We ran harmonic transition-state theory on RPBE//rev-vdW-DF2 on the H-transfer step from adsorbed CH3N(CH)CH2CH(CH3)O to the Ni(111) surface, CH3N(CH)CH2CH(CH3)O* → CH3N(C)CH2CH(CH3)O* + H* and found that its log10 of the forward rate constant in s⁻¹ (200 °C) is 12.3, its log10 of the forward rate constant in s⁻¹ (300 °C) is 12.4, its log10 of the forward rate constant in s⁻¹ (400 °C) is 12.5 and its log10 of the backward rate constant in s⁻¹ (300 °C, per site at unit coverages) is 5.7.

We ran scalar-relativistic CCSD(T) on a neutral P atom interacting with a neutral Mo atom in vacuum (head-on approach along the lowest potential curve found, at the stated c.m. energy) (remark: not checked against measurements; less sure, as one determinant describes the pair poorly) and found that its distance of closest approach (at 100 eV) is 1.019 Å.